compound & symmetry & system & theory & remark & result \\
\hline
bare Ru(0001) & - & band of the C-O stretch of CO bonded to Ni (one mode per cell) at the reacting site after the step Ni(CO)4 → Ni(CO)3* + CO*, 1.0 nm² cell & PBEsol & such values missed their lab check in r2SCAN+rVV10; the product may have lower forms & ω$_{harm}$ 2074 1/cm \\
amorphous Ga-Zn oxide (Ga:Zn = 1:2) & - & O atom (bonded to 1 Ga and 3 Zn; to 1 Ga and 2 Zn without the defect; 2.96 Å from the defect) at interstitial H (charge -1; as H on metal; nearest metals Zn at 1.6 Å, Zn at 1.7 Å, Zn at 2.9 Å, Zn at 3.1 Å and Ga at 3.2 Å) & LAK on r²SCAN geometries & such values missed their lab check; a learned potential made the glass; usually not the lowest form at this charge & ¹⁷O QCC (C_Q) -3.65 MHz \\
GeF$_{3}$-NHGe(OH)$_{3}$ + HCl reaction in water (Ge–N cleavage, cluster model of an oxidized Ge nitride surface) & - & 3 further explicit waters, etchant at 1 mol/L, its parts already together, associative path & r²SCAN-D4/SMD//B3LYP-D4 & this method missed its lab check; rough, as its top isn't a saddle & maximum Gibbs energy rise from the reactants or any minimum to a later transition state at 25 °C 47.1 kJ/mol; log10(k$_{Eyring}$/s⁻¹) per bond at 25 °C with 1 mol/L pre-associated etchant 4.5 \\
perovskite BaZrO$_{3}$:Y,F (1 Y_Zr + 1 F_O per 8 f.u.) & - & lowest arrangement found, stress-free, space group Cm, pseudocubic axes a ≤ b ≤ c & LDA & the same calculation in PBEsol on the r2SCAN+rVV10 structure missed its lab check & ε$_{∞}$ along a 4.69; optical dielectric constant along the b axis 4.80; cc component of the high-frequency dielectric tensor ε$_{∞}$ 4.80 \\
reaction Ru(tmm)(CO)3* → Ru(CO)3* + tmm* on Al-terminated RuAl(100) precovered with 6.2 CH3 per nm² & - & 1.61 nm² cell, tmm: trimethylenemethane & rev-vdW-DF2 & this method missed its lab check on clean surfaces' barriers; a lower path may have been missed; DFT didn't follow the whole path; the saddle is mainly another motion than the bond's breaking & E$_{a}$ from the adsorbed reactant 1.50 eV; transition-state energy referenced to the vapour-phase reactant 0.88 eV \\
gallium phosphide GaP & F$\bar{4}$3m, #216 & Si substituting for Ga at the P core of the full 60° dislocation, Burgers vector 1/2⟨110⟩, line along ⟨110⟩, glide plane (111), core structure: glide set, with a 5/7 ring and a single period, one defect per 15.4 Å of line & r²SCAN & - & shortest interatomic distance from Si in the bulk crystal (charge state +1) 2.29 Å; Lowdin charge of Si, bulk defect in charge state +1 0.47 e \\
La,Ta-codoped polar orthorhombic Hf$_{0.5}$Zr$_{0.5}$O$_{2}$ (Pca2₁) with 6.25% La and 6.25% Ta on the cation sites & - & clamped to the polar phase's (001) plane at -2% biaxial strain, in its own lowest orientation, one quasi-random Hf14Zr14La2Ta2O64 cell & r²SCAN+rVV10 & - & CN_eff(La) 6.8; average bond distance of La to its bonded neighbors 2.366 Å; CN_eff(Hf) 6.7; average bond distance of Hf to its bonded neighbors 2.132 Å; CN_eff(Zr) 6.7; average bond distance of Zr to its bonded neighbors 2.145 Å \\
clean (100) surface of germanium with p(2×2) ordering of buckled dimers & - & C atom (in C6H18N3Sn; bonded to 3 H and N; one of 6 alike) of the adsorbed product of the step Sn(NMe2)4 → Sn(NMe2)3* + NMe2*, coverage 0.78 per nm² & PBEsol ΔSCF on r²SCAN+rVV10 geometries & not checked against measurements; the product may have lower forms & C 1s core-level shift relative to C bonded to 3 H and N in gas-phase Sn(NMe2)4 -0.26 eV \\
cleavage of CH$_{3}$NC(CH)N* into CH$_{3}$NCCH* and N* on the Al/Cu-terminated (101) surface of θ-phase CuAl$_{2}$ & - & - & RPBE//rev-vdW-DF2 & not checked against measurements; the surface itself rearranges & surface reaction energy ΔE, each adsorbate in its own cell 0.77 eV \\
in-diffusion of N at Si/Ti-terminated C54-TiSi$_{2}$(131) & - & axes a < b < c, 1.4 N atoms/nm², from its most stable site on the surface to that up to 2.15 Å deep & rev-vdW-DF2 + harmonic transition-state theory & not checked against measurements & log₁₀ k (T = 200 °C, k in s⁻¹) -1.1; log₁₀ k (T = 300 °C, k in s⁻¹) 1.4; log₁₀ k (T = 400 °C, k in s⁻¹) 3.1 \\
GaF3(01-12) at its fivefold site & - & ligand transfer F* + AlCl(CH3)2 → CH3* + AlFCl(CH3), which hands CH3 to a top Ga atom (originally bonded to 5 F), 2.01 nm² cell & ωB97M-V//r²SCAN+rVV10 & not checked against measurements & energy of the deepest well located, relative to the separated reactants -3.16 eV; ΔE$_{r}$ from the lowest-energy bound state found to the separated products 2.74 eV \\
amorphous InGaO_x (In/Ga = 1/2) & - & In atom (bonded to 4 O and 1 H; to 5 O without the defect; 1.96 Å from the defect) at an O vacancy holding one H (charge +1; as H on metal; the missing O was bonded to 1 In and 2 Ga; nearest metals Ga at 1.9 Å, In at 2.2 Å, Ga at 2.3 Å, Ga at 3.1 Å and Ga at 3.7 Å) & r²SCAN & such values missed their lab check, which had only other elements; a learned potential made the glass & ¹¹⁵In C_Q 335 MHz; η (EFG) 0.35 \\
polar Pca2₁ phase of Hf$_{0.5}$Zr$_{0.5}$O$_{2}$ with 3.12 cat.% Sr and compensating vacancies on 1.56% of O sites & - & clamped to the polar phase's (111) plane at +1% biaxial strain, in its own lowest orientation, one quasi-random Zr16Hf15SrO63 cell & r²SCAN+rVV10 & not checked against measurements & pseudocubic lattice parameter, shortest axis 5.068 Å; median of the three pseudocubic lattice parameters 5.103 Å; maximum pseudocubic lattice parameter 5.283 Å \\
perovskite cell of 8 BaZrO$_{3}$ units with 1 of its zirconium atoms replaced by carbon & - & stress-free, space group Cm, pseudocubic axes a ≤ b ≤ c & PBEsol & not checked against measurements; includes local shifts around the defects & mean polar off-centring of zirconium along the a axis 0.061 Å; average polar displacement of Zr along b 0.045 Å; polar displacement parallel to c averaged over zirconium sites 0.045 Å \\
amorphous GaZnO_x (Ga/Zn = 2/1) & - & O atom (bonded to 1 Ga and 2 Zn; 2.89 Å from the defect) at an O vacancy (charge +2; the missing O was bonded to 3 Ga; nearest metals Ga at 2.7 Å, Ga at 2.7 Å, Ga at 3.3 Å, Zn at 3.3 Å and Ga at 3.3 Å) & r²SCAN & such values missed their lab check; a learned potential made the glass & ¹⁷O QCC (C_Q) 4.74 MHz; η (EFG) 0.89 \\
zinc blende Si$_{0.5}$Ge$_{0.5}$ & F$\bar{4}$3m, #216 & Ag$_{\mathrm{Si}}$ center, an ordered alloy, net spin 2 μB at charge -1 and 1 μB at charge -2 & r²SCAN & the spin is unsure; such barriers missed their lab check, and real ones can be far lower & classical e⁻ capture barrier (CCD curve crossing, q$_{initial}$ = -1) 0.00 eV; ΔE$_{b}$ for e⁻ capture (Marcus), initial charge state -1 0.00 eV; nonradiative hole capture barrier in the Marcus approximation, charge state -2 before capture 1.59 eV \\